DFT results

At the r2SCAN+U level, monoclinic EuCe<sub>2</sub>K<sub>3</sub>O<sub>6</sub> (space group C2/m) shows a states at the Fermi level per eV per atom of its element (Ce 5d) of 0.007, a states at the Fermi level per eV per atom of its element (Ce 4f) of 3.28, a states at the Fermi level per eV per atom of its element (Eu 5d) of 0.013, a states at the Fermi level per eV per atom of its element (Eu 4f) of 5.18 and a states at the Fermi level per eV per atom of its element (O 2p) of 0.051.
At the r²SCAN level, CuZnSe2 (space group Pmn21) shows a unscreened plasma energy of free electrons of 3.21 eV, a least unscreened plasma energy over polarisations of 2.77 eV, a lowest plasmon of 2.03 eV, a width of clear window above plasmon of 0.00 eV, a plasmonic quality −ε1/ε2 at 633 nm of 0.24 and a sunlight absorbed by an opaque piece of 59 %.
According to r²SCAN, L12-ordered Pt<sub>3</sub>Co has a states at the Fermi level of 0.79 per eV per atom.
At the r²SCAN level, triclinic K<sub>2</sub>GeSe<sub>3</sub> (space group P-1) shows a r2SCAN gap without the coupling of 2.05 eV.